Task: estimate the HSE06 result for a neutral Mo monovacancy (site 2 of 2) in monoclinic MoRuRhCo (#6) (32-atom cell, from the pure elements) (remark: doubtful: it includes the strain energy of another functional's geometry).
Answer: formation energy -4.00 eV

Task: estimate the PBEsol result for a neutral Mg antisite on the Si site in a sheet of MgSnSi2O6 (30-atom cell, from the pure elements) (remark: doubtful: two programs disagree under PBEsol).
Answer: formation energy 5.09 eV